Calculated properties

crystal, space group, system, functional, V/N [Å³/atom]
PdFe3B2, No. 42, -, DFT (PBEsol), 9.5
cubic HfCaO3, -, at 1.5 GPa, DFT (PBEsol), 13.5
ordered Ga0.5Al1.5O3, No. 6, +2.4% biaxial strain in the (001) plane, DFT (PBEsol), 9.8
Ga3AsSb2, No. 44, +1% uniaxial strain along [010], DFT (PBE), 28.0
Al3B5As8, No. 25, -, rev-vdW-DF2, 21.1
Heusler NaLi2Sb, -, -, DFT (LDA), 18.4
AuZn4Al5, Cm, -, PET-OMat-S (machine-learned potential), 17.6
In2GaPSb2, I-4m2, +2% uniaxial strain along [001], DFT (r2SCAN), 30.0